amorphous 1:1:2 indium-gallium-zinc oxide, Zn atom (bonded to 4 O at 1.87 to 2.01 Å), defect-free, quenched sample 7 by r2SCAN with semicore states (remark: such values missed their lab check; a learned potential made the glass) -> electric quadrupole interaction constant C_Q(⁶⁷Zn) -23.4 MHz